Calculated properties

With HSE06 on r2SCAN geometries, we obtain for a Ga atom (bonded to 4 O; 3.77 Å from the defect) at interstitial H (charge -1; as H on metal; nearest metals Ga at 1.6 Å, Ga at 2.5 Å, In at 2.7 Å, Ga at 3.2 Å and Ga at 3.8 Å) in InGaZnO4 (amorphous, low density, 5.24 g/cm³) (remark: such values missed their lab check; a learned potential made the glass; usually not the lowest form at this charge) a quadrupole coupling C_Q of ⁷¹Ga of 14.7 MHz.

With RPBE-D3//r2SCAN+rVV10, we obtain for NEt3 adsorbed on amorphous SiO2 with 2.1 OSiMe3 and 2.1 OH per nm² (adsorbed without dissociation, 0.69/nm²) (remark: not checked against measurements; one small patch, and a learned potential made the glass; the surface is metastable, as it has a lower form) an adsorption energy (negative if bound) of -0.58 eV.